First-principles data

mBJ predicts that Hg2InGa3Se8 in No. 5 has an electron effective mass m* of 0.19 mₑ.

PBE+D3(BJ) predicts that a Ta substitutional on Hf (site 2 of 2) in Hf2ZrSe3Te3 in No. 156 (1 in every 8 substituted) has a lattice parameter a of 3.770 angstrom, a unit-cell parameter c of 19.12 angstrom, a mean distance between the dopant and its 6 nearest neighbours of 2.722 angstrom and a relative change in volume per atom of -1.465 %.

DFT (r2SCAN) predicts that an Au substitutional on Pt in IrPt in No. 166 (1 in every 16 substituted) has a lattice parameter a of 2.767 angstrom, a unit-cell parameter c of 13.44 angstrom, a mean distance between the dopant and its 12 nearest neighbours of 2.783 angstrom and a relative change in volume per atom of 0.399 %.

PBE+D3(BJ) predicts that HfSnS2Se2 in Pm has a cell volume per atom of 23.8 Å³/atom.